Computed values

La5Ni2Si3 (space group P63/m) / r²SCAN (remark: the magnetic order is undecided) / net spin moment 0.14 μB per atom
orthorhombic Sr5SnSb2 (space group Cmcm) / HSEsol / average volume per atom 36.5 Å³/atom
orthorhombic Cs2LaPd5As2 (space group Cmcm) / r²SCAN / bulk modulus K 28 GPa
cubic ScGa15N16 (space group I-43m) / HSE / average volume per atom 11.6 Å³/atom
orthorhombic Zn4Se3Cl2 (space group Pmn2_1) / r²SCAN+rVV10 / ρ 4.52 g/cm^3 / formation energy with respect to competing phases 75 meV per atom / E_coh per atom 2.89 eV atom⁻¹
(131) orthorhombic NiPd4Al surface (space group Cmmm) / r²SCAN / vacuum work function 4.75 eV
triclinic Ni7Ga2O10 (space group P1) / r²SCAN+U / bulk modulus K 196 GPa
C14 WBe2 (space group P63/mmc) / GGA-PBEsol / bulk modulus K 227 GPa
Hf10Ta2Be4HgSi8Te4 (space group P2/m) / r²SCAN+rVV10 / ρ 9.42 g/cm^3 / formation energy with respect to competing phases 58 meV per atom / E_coh per atom 5.85 eV atom⁻¹ / DOS(EF) 0.31 per eV per atom
(31-1) monoclinic Ba8Ga3 surface (space group C2/m) / r²SCAN+rVV10 / E_surf 0.50 J m⁻²
hexagonal Mg3ScN3 (space group P6_3/mmc), neutral N vacancy (V_N), N-rich conditions / r²SCAN / E_f 3.49 eV
orthorhombic Mg3Zn7Te2O16 (space group C222_1), Zn-site Li (Li_Zn) / r²SCAN, against HSE06's band edges / EA − EV 1.19 eV / energy separation between the deepest defect level and the nearest band edge 1.19 eV
tetragonal MoRe7Al4 (space group P4mm) / r²SCAN / bulk modulus K 265 GPa
rhombohedral Al7Ge2P7 (space group R3m) / r²SCAN+rVV10 / net spin moment 0.00 μB per atom
tetragonal Hg6SiSe8 (space group P-42m) / the study of doping limits (r²SCAN+rVV10, against HSE06's band edges) / p-type Fermi level limit above Ev 0.28 eV / n-type doping limit below the CBM -0.47 eV
(331) cubic Ru2VIn surface (space group Fm-3m) / r²SCAN+rVV10 / E_surf 2.65 J m⁻²